Compound  Symmetry  Case  Functional  Result
Pd9InPb2  P-3m1  -  r²SCAN  DOS near EF (about ±0.4 eV) 0.638 states/eV per atom
Ni4Rh  I4/m  -  vdW-DF-cx  calculated Eg 0.00 eV
VOCl  -  sheet, +1.2% biaxial strain in its plane  GGA-PBEsol  DOS near EF (about ±0.2 eV) 0.785 states/eV per atom; spin polarisation of the electronic states near the Fermi level 99.89 %; highest spin moment of any atom 1.799 μ_B; E(ε) − E(0) 2.594 meV atom⁻¹; mean in-plane 2D stress (positive = tensile) 1.846 N/m
Ba2Ir3Pt  Cm  -  GGA-PBEsol  formation energy from the elements -0.20 eV atom⁻¹